We ran PBEsol on an isolated sheet of ScSbTe3 and found that its reciprocal of the direction-averaged inverse hole effective mass is 0.475 m_e.

We ran r²SCAN on P2S5 (Fdd2) (remark: doubtful) and found that its reciprocal of the direction-averaged inverse hole effective mass is 1.483 m_e.

When berlinite aluminum orthophosphate (P3221) is calculated with r²SCAN (remark: doubtful), the reciprocal of the direction-averaged inverse hole effective mass is 3.917 m_e.

We ran SCAN on lead niobium oxide (Pb4Nb2O9) (P-3m1) and found that its reciprocal of the direction-averaged inverse hole effective mass is 1.501 m_e.

When ScYSi2O7 (C2/c) (ordered, space group C2, 33% unlike pairs) is calculated with PBE (remark: doubtful), the reciprocal of the direction-averaged inverse hole effective mass is 2.129 m_e.

When lead zirconate titanate 50/50 (P4/mmm) is calculated with PBEsol, the reciprocal of the direction-averaged inverse hole effective mass is 0.433 m_e.

We ran PBE on SnCSi2O8 (Immm) and found that its reciprocal of the direction-averaged inverse hole effective mass is 1.681 m_e.

We ran r²SCAN on barium silicofluoride (P2/m) (fixed BaTiF6 cell) (remark: doubtful) and found that its reciprocal of the direction-averaged inverse hole effective mass is 8.266 m_e.

We ran PBEsol on hafnium zirconate (Pc) (remark: doubtful) and found that its reciprocal of the direction-averaged inverse hole effective mass is 2.598 m_e.

We ran vdW-DF-cx on Ge6SSe2Te3 (C2/m) (remark: doubtful) and found that its reciprocal of the direction-averaged inverse hole effective mass is 0.040 m_e.

When Pb2OF5 (C2/m) is calculated with LDA, the reciprocal of the direction-averaged inverse hole effective mass is 1.832 m_e.

We ran PBE on HfSi2N4 (R3m) (biaxial ε_∥ = -2%, (11-20) plane) and found that its reciprocal of the direction-averaged inverse hole effective mass is 1.053 m_e.

When scandium indium yttrium nitride (ScInYN3) (P-3m1) is calculated with LAK, the reciprocal of the direction-averaged inverse hole effective mass is 0.462 m_e.

When Pb2CO3Br2 (P4/mbm) (at 5 GPa) is calculated with LAK, the reciprocal of the direction-averaged inverse hole effective mass is 0.750 m_e.

We ran LDA on stannous oxide (Cmc21) (at 1 GPa) and found that its reciprocal of the direction-averaged inverse hole effective mass is 0.908 m_e.

We ran PBE on lead bismuth tantalum oxide (Pb2BiTaO6) (Pmm2) and found that its reciprocal of the direction-averaged inverse hole effective mass is 1.305 m_e.